First-principles data

We ran r2SCAN on rhombohedral In<sub>7</sub>Pd<sub>2</sub>Y<sub>3</sub> [R-3m, no. 166] and found that its crystal density is 7.652 g cm⁻³, its mean nearest-neighbor separation is 2.930 Å, its a-axis length is 5.918 Å, its unit-cell edge length c is 27.54 Å and its average first-shell bond length around the In site is 2.917 Å.

When monoclinic Ag<sub>2</sub>AuPdSi<sub>6</sub> [P2, no. 3] is calculated with r2SCAN, the crystal density is 6.759 g cm⁻³, the mean nearest-neighbor separation is 2.467 Å, the a-axis length is 5.474 Å, the b-axis lattice constant is 5.701 Å, the unit-cell edge length c is 6.031 Å and the conventional unit cell angle β is 116.2 deg.

We ran r2SCAN on tetragonal FeRhSr<sub>2</sub>Si<sub>2</sub> [P-4m2, no. 115] and found that its crystal density is 4.432 g cm⁻³, its mean nearest-neighbor separation is 2.629 Å, its a-axis length is 4.084 Å, its unit-cell edge length c is 8.766 Å and its Fe-site bond length averaged over the 4 nearest neighbours is 2.318 Å.

When Rh2Cd3 [P-3m1] is calculated with r2SCAN, the crystal density is 9.530 g cm⁻³, the mean nearest-neighbor separation is 2.706 Å, the a-axis length is 4.480 Å, the unit-cell edge length c is 5.444 Å and the average first-shell bond length around the Cd site is 2.916 Å.

We ran r2SCAN on Sc2GaAl2N5 [I-4m2] and found that its crystal density is 3.869 g cm⁻³, its mean nearest-neighbor separation is 1.972 Å, its a-axis length is 3.244 Å, its unit-cell edge length c is 23.13 Å and its Sc-site bond length averaged over the 4 nearest neighbours is 2.083 Å.

We ran PBEsol on orthorhombic Sn<sub>2</sub>Ni [Fmmm, no. 69] and found that its crystal density is 8.874 g cm⁻³, its mean nearest-neighbor separation is 2.734 Å, its a-axis length is 5.496 Å, its b-axis lattice constant is 8.952 Å, its unit-cell edge length c is 9.009 Å and its Ni-site bond length averaged over the 10 nearest neighbours is 2.738 Å.

When Rh2CoCuAl4 [R-3m] is calculated with r2SCAN, the crystal density is 7.098 g cm⁻³, the mean nearest-neighbor separation is 2.515 Å, the a-axis length is 4.157 Å, the unit-cell edge length c is 20.46 Å and the Cu-site bond length averaged over the 14 nearest neighbours is 2.735 Å.

We ran PBEsol on triclinic In<sub>2</sub>Ca<sub>2</sub>SrAs<sub>4</sub> [P-1, no. 2] (ordered, space group P-1) and found that its crystal density is 4.655 g cm⁻³, its mean nearest-neighbor separation is 2.725 Å, its a-axis length is 7.363 Å, its b-axis lattice constant is 8.472 Å and its unit-cell edge length c is 8.587 Å.

We ran PBEsol on rhombohedral RuAg [R-3m, no. 166] and found that its crystal density is 11.70 g cm⁻³, its mean nearest-neighbor separation is 2.711 Å, its a-axis length is 2.711 Å, its unit-cell edge length c is 13.97 Å and its minimum distance from Ru to any other atom is 2.711 Å.

When cubic MoNb [Pm-3m, no. 221] (-3% axial strain in the [110] direction) is calculated with PBEsol, the crystal density is 9.723 g cm⁻³, the mean nearest-neighbor separation is 2.714 Å, the shortest Nb nearest-neighbour distance is 2.714 Å, the d<sub>max</sub> from Nb to its first coordination shell is 2.800 Å and the average lateral strain is 1.115 %.

When rhombohedral C<sub>4</sub>Cl<sub>3</sub>CoO<sub>4</sub>Pb [R3, no. 146] is calculated with HSE06+D3, the crystal density is 2.894 g cm⁻³, the mean nearest-neighbor separation is 1.585 Å, the a-axis length is 10.11 Å, the unit-cell edge length c is 9.421 Å and the Pb-site bond length averaged over the 4 nearest neighbours is 2.471 Å.

When SnPbGe2 [Cm] is calculated with r2SCAN, the crystal density is 6.478 g cm⁻³ and the mean nearest-neighbor separation is 2.682 Å.

When cubic CuZn<sub>3</sub>O [Pm-3m, no. 221] is calculated with PBEsol, the crystal density is 6.824 g cm⁻³, the mean nearest-neighbor separation is 2.200 Å, the a-axis length is 4.063 Å and the Zn-site bond length averaged over the 2 nearest neighbours is 2.032 Å.

We ran HSE06 on orthorhombic Hg<sub>3</sub>Be<sub>2</sub>S<sub>4</sub>Se [Imm2, no. 44] and found that its crystal density is 6.450 g cm⁻³, its mean nearest-neighbor separation is 2.333 Å, its a-axis length is 3.810 Å, its b-axis lattice constant is 3.846 Å and its Be-site bond length averaged over the 4 nearest neighbours is 2.205 Å.

We ran PBEsol on orthorhombic FeMoLu [Imma, no. 74] and found that its crystal density is 11.04 g cm⁻³, its mean nearest-neighbor separation is 2.716 Å, its a-axis length is 5.127 Å, its b-axis lattice constant is 5.305 Å, its unit-cell edge length c is 7.230 Å and its Lu-site bond length averaged over the 16 nearest neighbours is 3.072 Å.

We ran r2SCAN on BaLuCuCoO5 [P4mm] and found that its crystal density is 7.605 g cm⁻³, its mean nearest-neighbor separation is 2.046 Å, its a-axis length is 3.853 Å, its unit-cell edge length c is 7.570 Å and its Co-site bond length averaged over the 5 nearest neighbours is 1.952 Å.

We ran PBEsol on Fe4CoGa5 [P4/mmm] and found that its crystal density is 9.043 g cm⁻³, its mean nearest-neighbor separation is 2.468 Å, its a-axis length is 2.851 Å, its unit-cell edge length c is 14.25 Å and its Ga-site bond length averaged over the 8 nearest neighbours is 2.469 Å.

We ran PBEsol on tetragonal Ga<sub>4</sub>CuRu<sub>5</sub> [P4/mmm, no. 123] and found that its crystal density is 10.62 g cm⁻³, its mean nearest-neighbor separation is 2.579 Å, its a-axis length is 2.989 Å, its unit-cell edge length c is 14.84 Å and its average first-shell bond length around the Ru site is 2.676 Å.

When tetragonal Pd<sub>3</sub>PtZr<sub>2</sub>Si<sub>4</sub> [P-4m2, no. 115] is calculated with r2SCAN, the crystal density is 8.385 g cm⁻³, the mean nearest-neighbor separation is 2.494 Å, the a-axis length is 3.891 Å, the unit-cell edge length c is 10.58 Å and the average first-shell bond length around the Pd site is 2.426 Å.

We ran PBEsol on tetragonal AlNi<sub>4</sub>La<sub>2</sub>Si<sub>3</sub> [P-4m2, no. 115] and found that its crystal density is 6.475 g cm⁻³, its mean nearest-neighbor separation is 2.517 Å, its a-axis length is 4.066 Å, its unit-cell edge length c is 9.676 Å and its La-site bond length averaged over the 16 nearest neighbours is 3.135 Å.

When rhombohedral IrLaH<sub>6</sub> [R-3m, no. 166] is calculated with PBEsol, the crystal density is 7.804 g cm⁻³, the mean nearest-neighbor separation is 1.773 Å, the a-axis length is 4.622 Å, the unit-cell edge length c is 11.63 Å and the Ir-site bond length averaged over the 6 nearest neighbours is 1.664 Å.

When Cu4Hg2SnGeO8 [Amm2] is calculated with PBEsol, the crystal density is 7.686 g cm⁻³, the mean nearest-neighbor separation is 1.926 Å, the a-axis length is 6.934 Å, the b-axis lattice constant is 8.099 Å, the unit-cell edge length c is 7.500 Å and the O-site bond length averaged over the 4 nearest neighbours is 2.168 Å.

When PbO [Amm2] is calculated with r2SCAN, the crystal density is 7.336 g cm⁻³, the mean nearest-neighbor separation is 2.269 Å, the a-axis length is 3.625 Å, the b-axis lattice constant is 10.04 Å and the average first-shell bond length around the O site is 2.461 Å. In experiments on PbO (litharge, tetragonal, P4/nmm), the density is 9.334 g/cm³ (X-ray).

When hexagonal Pt<sub>3</sub>Ta<sub>4</sub> [P6/mmm, no. 191] is calculated with r2SCAN, the crystal density is 18.50 g cm⁻³, the mean nearest-neighbor separation is 2.645 Å, the a-axis length is 5.179 Å, the unit-cell edge length c is 5.057 Å and the Pt-site bond length averaged over the 12 nearest neighbours is 2.810 Å.